Compound & Symmetry & Functional & Mean atomic volume [Å³/atom] \\
\hline
Au₂SnSe₃ & Cc & r²SCAN+rVV10 & 26.0 \\
Ga₄Se₃S & P6₃mc & r²SCAN+rVV10 & 23.8 \\
Nd₅Ni₂Bi & I4/mcm & r2SCAN & 27.3 \\
Al2S3 & R-3m & r²SCAN+D4 & 18.4 \\